First-principles data

LAK on r2SCAN geometries predicts that an O atom (bonded to 2 Ga and 1 Zn at 1.83 to 2.07 Å) in a-Ga-Zn-O (cation ratio Ga:Zn = 5:1) (defect-free quenched configuration #3) (remark: such values missed their lab check; a learned potential made the glass) has a quadrupole coupling C_Q of ¹⁷O of 4.42 MHz.
HISS predicts that an N vacancy near the interface of SiO2 on Si3N4 (model 2) (6.3 Å into the amorphous Si3N4 from interface 2, at a site bonded to 3 Si) (remark: one site in one model; the same calculation in HSE06 missed its lab check) has an effective correlation energy U (charge +1) of 0.49 eV and an effective correlation energy U (charge 0) of 1.28 eV.
r²SCAN predicts that Zn-site In paired with Zn-site Na in wurtzite ZnO [P6$_3$mc, #186] (ground-state configuration in each charge state) (remark: not checked against measurements) has a relaxation volume (charge 0) of 11.6 Å³, a slope of the formation energy with tensile biaxial strain in the (001) plane (charge 0) of -148 meV/%, a slope of the formation energy with tensile strain under uniaxial stress along [100] (charge 0, minimum over orientations) of -40 meV/% and a slope of the formation energy with tensile strain under uniaxial stress along [100] (charge 0, maximum over orientations) of -38 meV/%.
harmonic transition-state theory on r2SCAN+rVV10//rev-vdW-DF2 gives the reaction (CH3)2NNH2* → N(CH3)2* + NH2* on Ir(111) precovered with 7.8 Cl per nm² (1.03 nm² cell) (remark: the same calculation in rev-vdW-DF2 missed its lab check on clean surfaces' barriers; the barrier may be too high, as the path starts above the reactants' lowest state; the saddle has no imaginary mode on a rigid slab; the layer rearranges into a higher form than its reference, and a lower one may exist; the search may have missed a lower arrangement of the layer; may be too fast, as any rise to the separated fragments isn't counted) a log10 of the forward rate constant in s⁻¹ (200 °C) of -3.6, a log10 of the forward rate constant in s⁻¹ (300 °C) of -0.6 and a log10 of the forward rate constant in s⁻¹ (400 °C) of 1.6.
r2SCAN+rVV10 gives a regular Ga-O bond near the interface of Al2O3 on In0.5Ga0.5As(110) (0.0 Å into the amorphous Al2O3 from interface 1, the upper (110) face of In0.5Ga0.5As against Al2O3, total charge 0, reaction: Ga-O + H2 → Ga-H + H-O) (remark: one path at one site in one model; not checked against measurements) an energy of the initial state relative to the neutral site alone and H2 in the gas of 0.20 eV, an energy of the transition state relative to the neutral site alone and H2 in the gas of 0.81 eV and an energy of the final state relative to the neutral site alone and H2 in the gas of 0.54 eV.
r2SCAN+rVV10 gives tetragonal P42/nmc ZrO$_2$ with La substituting 3.12% of the cation sites and H substituting 1.56% of the anion sites (zero stress, one Zr$_{31}$LaO$_{63}$H special quasirandom structure (SQS)) (remark: not checked against measurements) a Hill bulk modulus of 188 GPa and a Hill shear modulus of 68 GPa.
RPBE gives a single Re adatom on Ni(111) (remark: the same calculation in r2SCAN+rVV10 missed its lab check on barriers; functionals disagree on its spin) a hopping diffusion barrier in the easiest direction of 0.078 eV.
harmonic transition-state theory on rev-vdW-DF2 gives the elementary step SiH$_2$Cl$_2$* → SiH$_2$Cl* + Cl* on NbSi$_2$(10$\bar{1}$2) (Si termination) with CH$_3$ pre-adsorbed at 7.8 per nm² (1.53 nm² surface supercell) (remark: this method missed its lab check on clean surfaces' barriers; the surface itself rearranges; the layer rearranges into a higher form than its reference, and a lower one may exist; may include a further rebuilding of the surface; any barrier to entering the layer is left out) a log10 of the reaction probability per collision from the gas (300 °C, if the layer doesn't block it) of -10.5.
RPBE//r2SCAN+rVV10 gives the reaction C2H5* + H* → C2H6(g) (recombinative desorption) at two neighbouring top atoms (N-C2H5 and N-H) on otherwise H-covered InN(000-1) (H on three top atoms in four, 1.30 nm² cell) (remark: r2SCAN+rVV10 missed its lab check on barriers; a spin crossing wasn't calculated) an overall barrier (largest rise from any state to a later one, desorption included) of 3.50 eV.
rev-vdW-DF2 gives a P(CH$_3$)$_3$ adlayer on the Al/Cu-terminated (101) surface of θ-CuAl$_2$ (1.41 nm² surface supercell) (remark: the surface itself rearranges; at best metastable in rev-vdW-DF2; a forced packing, past saturation) a work function (4.3 per nm²) of 2.25 eV and a mean Bader charge per adsorbate (4.3 per nm²) of 0.01 e.
harmonic transition-state theory on optB88-vdW//rev-vdW-DF2 gives the surface reaction SiH$_2$I$_2$_ad → SiH$_2$I_ad + I_ad on Si-terminated CoSi$_2$(111) in the presence of 5.4 coadsorbed Co per nm² (1.12 nm² surface supercell) (remark: the same calculation in rev-vdW-DF2 missed its lab check on clean surfaces' barriers; an adsorbed state may be short-lived; it may split as it lands; the saddle has no imaginary mode on a rigid slab; the barrier may be too low, as DFT didn't follow the whole path; an earlier saddle may be higher) a log10 of the forward rate constant in s⁻¹ (200 °C) of 11.6, a log10 of the forward rate constant in s⁻¹ (300 °C) of 11.8 and a log10 of the forward rate constant in s⁻¹ (400 °C) of 11.9.
GGA-PBEsol gives the band of the antisymmetric C-H stretch of CH3 bonded to N (the lower in wavenumber of 2 such; one mode per cell) at the reacting site after the step O-HfCl3* + MeNH2 → O-HfCl2(NHMe)* + HCl (earlier: HfCl4 binds at O-H and loses Cl as HCl) on OH-terminated α-cristobalite SiO$_2$(101) with 4.9 single Si-OH groups per nm² (1.6 nm² supercell) (remark: not checked against measurements; another conformer than in r2SCAN+rVV10; the product may have lower forms) an infrared intensity (per cell, field normal to the surface) of 1.5 km/mol.